| Compound | Space group | Case | experimental value | Theory | Result |
|---|---|---|---|---|---|
| InGaP2 | Pmn21 | +1.5% shear strain between [001] and [100] | - | GGA-PBEsol | mean nearest-neighbor separation 2.397 angstrom; minimum first-shell distance around Ga 2.345 angstrom; longest Ga–neighbour distance in the first coordination sphere 2.403 angstrom |
| Co6Ge5SiZr | P6mm | +3% biaxial strain in the (0001) plane, other dimensions held | - | LAK | strain-induced change in total energy 25.94 meV per atom; mean in-plane stress (negative in compression) 9.552 GPa |
| beta-Ge3N4 | P6_3/m | +2% biaxial strain in the (0001) plane, other dimensions held | - | PBE0@PBE | theoretical lowest direct bandgap 3.308 eV |
| alpha-GaN | - | +3% biaxial strain in the (11-20) plane | unstrained GaN (hexagonal, P63mc): a = 3.19, c = 5.18 Å, density 6.1 g/cm³ (293 K) | GGA-PBE | lattice parameter a 3.278 angstrom; unit-cell edge length c 5.399 angstrom; volumetric mass density 5.666 g/cm3; mean nearest-neighbor separation 1.984 angstrom; minimum first-shell distance around Ga 1.984 angstrom; longest Ga–neighbour distance in the first coordination sphere 2.020 angstrom |
| Mo2ReSe8W | Pmm2 | +2% biaxial strain in the (010) plane | - | r²SCAN+rVV10 | electronic DOS in a window of about ±0.4 eV centered on the Fermi energy 0.230 states/eV per atom |
| As3Ca2In3 | P4mm | +1% uniaxial strain along [110] | - | LDA | electronic DOS in a window of about ±0.2 eV centered on the Fermi energy 0.283 states/eV per atom |
| HfO8Si2Zr | I-4m2 | at 12 GPa | - | HSE06@PBE | theoretical lowest direct bandgap 7.702 eV |
| MgTe | P6_3mc | +3% uniaxial strain along [11-20] | - | GGA-PBEsol | avg. transverse strain ε_T -1.106 % |